First-principles data

V2AsP (#38); PBEsol; average distance from As to its 6 nearest neighbors 2.463 Å
Ta4As3P (#5); PBEsol; average distance from As to its 6 nearest neighbors 2.592 Å; average distance from P to its 6 nearest neighbors 2.560 Å
Bi2As2Se3Te3 (Pm); PBE+D3(BJ); average distance from As to its 6 nearest neighbors 2.861 Å
Sr2Hf2Pb2As (Cc); PBE; average distance from As to its 6 nearest neighbors 3.002 Å